Calculated properties

HSE06+D3 run on Po2Bi2S (R-3m, no. 166), 2D sheet, number of layers: 1 finished: ionization energy = 5.23 eV
r²SCAN run on Ca2YAg (P4mm, no. 99), (110) surface, film thickness 12.9 Å finished: γ_surf = 0.67 J m-2